First-principles data

Within r²SCAN, CsYHgF6 (space group Imma) is found to have a F 2p orbital occupancy per atom of 5.7 and a band center ε_2p − E_VBM of occupied F states of -2.51 eV.
Sc2SnP (space group Cmcm) was studied in r²SCAN, where its Sc 3d orbital occupancy per atom equals 1.9, its band center ε_3d − EF of occupied Sc states equals -2.11 eV, its Sn 5s orbital occupancy per atom equals 1.4, its band center ε_5s − EF of occupied Sn states equals -7.77 eV, its Sn 5p orbital occupancy per atom equals 3.1 and its band center ε_5p − EF of occupied Sn states equals -2.68 eV.
Pd3Ag4Bi (space group I4/mmm) was studied in r²SCAN, where its Pd 4d orbital occupancy per atom equals 9.5, its band center ε_4d − EF of occupied Pd states equals -2.25 eV, its Ag 4d orbital occupancy per atom equals 9.8, its band center ε_4d − EF of occupied Ag states equals -4.61 eV, its Bi 6s orbital occupancy per atom equals 1.8 and its band center ε_6s − EF of occupied Bi states equals -11.11 eV.
Within r²SCAN, Sc3Zr3IrTe2 (space group P-62m) is found to have a Sc 3d orbital occupancy per atom of 1.9, a band center ε_3d − EF of occupied Sc states of -1.54 eV, a Zr 4d orbital occupancy per atom of 3.2, a band center ε_4d − EF of occupied Zr states of -1.90 eV, an Ir 5d orbital occupancy per atom of 7.9 and a band center ε_5d − EF of occupied Ir states of -3.43 eV.
Within r²SCAN, CaAu3Bi (space group Cmcm) is found to have an Au 5d orbital occupancy per atom of 9.8, a band center ε_5d − EF of occupied Au states of -4.44 eV, a Bi 6s orbital occupancy per atom of 1.9, a band center ε_6s − EF of occupied Bi states of -11.04 eV, a Bi 6p orbital occupancy per atom of 3.3 and a band center ε_6p − EF of occupied Bi states of -3.43 eV.
Na2Cd2F7 (space group Cmmm) was studied in r²SCAN, where its Cd 4d orbital occupancy per atom equals 9.9, its band center ε_4d − EF of occupied Cd states equals -4.96 eV, its F 2p orbital occupancy per atom equals 5.7 and its band center ε_2p − EF of occupied F states equals -1.54 eV.
BaNiCr2O8 (space group R-3) was studied in r²SCAN+U, where its O 2p orbital occupancy per atom equals 4.8 and its band center ε_2p − E_VBM of occupied O states equals -2.48 eV.
Y3FeGa3Ge2 (space group P-62m) was studied in r²SCAN, where its Y 4d orbital occupancy per atom equals 2.1, its band center ε_4d − EF of occupied Y states equals -2.56 eV, its Fe 3d orbital occupancy per atom equals 6.8, its band center ε_3d − EF of occupied Fe states equals -1.91 eV, its Ga 4s orbital occupancy per atom equals 1.1 and its band center ε_4s − EF of occupied Ga states equals -6.64 eV.
Within r²SCAN, BaIrSn (space group P21/c) is found to have a Ba 5p orbital occupancy per atom of 6.0, a band center ε_5p − EF of occupied Ba states of -13.58 eV, an Ir 5d orbital occupancy per atom of 8.4, a band center ε_5d − EF of occupied Ir states of -2.04 eV, a Sn 5s orbital occupancy per atom of 1.6 and a band center ε_5s − EF of occupied Sn states of -7.48 eV.
MgZrMn4 (space group F-43m) was studied in r²SCAN, where its Zr 4d orbital occupancy per atom equals 3.5, its band center ε_4d − EF of occupied Zr states equals -1.72 eV, its Mn 3d orbital occupancy per atom equals 5.7 and its band center ε_3d − EF of occupied Mn states equals -2.68 eV.
SrCu2Zn3 (space group Cmcm) was studied in r²SCAN, where its Cu 3d orbital occupancy per atom equals 9.8, its band center ε_3d − EF of occupied Cu states equals -3.16 eV, its Zn 3d orbital occupancy per atom equals 10 and its band center ε_3d − EF of occupied Zn states equals -7.44 eV.
Within r²SCAN, MgCr2Pt9 (space group P4/mmm) is found to have a Cr 3d orbital occupancy per atom of 4.9, a band center ε_3d − EF of occupied Cr states of -2.07 eV, a Pt 5d orbital occupancy per atom of 9.0 and a band center ε_5d − EF of occupied Pt states of -3.56 eV.
Eu2MgVO6 (space group C2/m) was studied in r²SCAN, where its Eu 5d orbital occupancy per atom equals 1.0, its band center ε_5d − EF of occupied Eu states equals -4.46 eV, its Eu 4f orbital occupancy per atom equals 6.5, its band center ε_4f − EF of occupied Eu states equals -0.73 eV, its V 3d orbital occupancy per atom equals 2.8 and its band center ε_3d − EF of occupied V states equals -5.43 eV.
Within r²SCAN+U+rVV10, CsKFe2Cl8 (space group C2/m) is found to have a Cs 5p orbital occupancy per atom of 6.0, a band center ε_5p − E_VBM of occupied Cs states of -5.94 eV, a K 3p orbital occupancy per atom of 6.0, a band center ε_3p − E_VBM of occupied K states of -11.35 eV, a Fe 3d orbital occupancy per atom of 5.8 and a band center ε_3d − E_VBM of occupied Fe states of -5.14 eV.
Li6Ho(BO3)3 (space group P21/c) was studied in r²SCAN, where its Ho 5d orbital occupancy per atom equals 1.2, its band center ε_5d − E_VBM of occupied Ho states equals -3.13 eV, its B 2p orbital occupancy per atom equals 1.1, its band center ε_2p − E_VBM of occupied B states equals -4.23 eV, its O 2p orbital occupancy per atom equals 5.1 and its band center ε_2p − E_VBM of occupied O states equals -2.54 eV.
Within r²SCAN+U, CuCrRuO6 (space group Cc) is found to have an O 2p orbital occupancy per atom of 4.8 and a band center ε_2p − E_VBM of occupied O states of -3.78 eV.
YCoRuGa2 (space group I-4m2) was studied in r²SCAN, where its Y 4d orbital occupancy per atom equals 1.8, its band center ε_4d − EF of occupied Y states equals -2.40 eV, its Co 3d orbital occupancy per atom equals 7.9, its band center ε_3d − EF of occupied Co states equals -1.23 eV, its Ru 4d orbital occupancy per atom equals 7.5 and its band center ε_4d − EF of occupied Ru states equals -2.01 eV.
Within r²SCAN, Mg3Pd6Zn (space group P21/m) is found to have a Pd 4d orbital occupancy per atom of 9.6, a band center ε_4d − EF of occupied Pd states of -2.94 eV, a Zn 3d orbital occupancy per atom of 10 and a band center ε_3d − EF of occupied Zn states of -7.27 eV.
MgPtP (space group Pmc21) was studied in r²SCAN, where its Pt 5d orbital occupancy per atom equals 8.9, its band center ε_5d − EF of occupied Pt states equals -4.54 eV, its P 3p orbital occupancy per atom equals 4.2 and its band center ε_3p − EF of occupied P states equals -4.62 eV.
RbY(SeO3)Cl2 (space group P-1) was studied in r²SCAN, where its Cl 3p orbital occupancy per atom equals 5.6, its band center ε_3p − E_VBM of occupied Cl states equals -0.64 eV, its O 2p orbital occupancy per atom equals 4.9 and its band center ε_2p − E_VBM of occupied O states equals -2.44 eV.
Ba2HoInSe5 (space group Cmc21) was studied in r²SCAN+rVV10, where its Ba 5p orbital occupancy per atom equals 6.0, its band center ε_5p − E_VBM of occupied Ba states equals -12.17 eV, its Ho 5d orbital occupancy per atom equals 1.8, its In 5s orbital occupancy per atom equals 1.0, its band center ε_5s − E_VBM of occupied In states equals -5.94 eV and its In 5p orbital occupancy per atom equals 1.6.
LaTb3Cr4O12 (space group Pm) was studied in r²SCAN+U, where its La 5d orbital occupancy per atom equals 1.2, its band center ε_5d − E_VBM of occupied La states equals -3.74 eV, its La 4f orbital occupancy per atom equals 0.2, its band center ε_4f − E_VBM of occupied La states equals -2.62 eV, its Tb 5d orbital occupancy per atom equals 1.2 and its band center ε_5d − E_VBM of occupied Tb states equals -3.74 eV.
C13H16N4O4S (space group P-1) was studied in r²SCAN+rVV10, where its C 2p orbital occupancy per atom equals 2.7, its band center ε_2p − E_VBM of occupied C states equals -5.32 eV, its H 1s orbital occupancy per atom equals 0.6, its band center ε_1s − E_VBM of occupied H states equals -6.15 eV, its O 2p orbital occupancy per atom equals 4.6 and its band center ε_2p − E_VBM of occupied O states equals -4.02 eV.
Within r²SCAN, CaPdAgGe2 (space group I-4m2) is found to have a Ge 4p orbital occupancy per atom of 3.3 and a band center ε_4p − EF of occupied Ge states of -3.07 eV.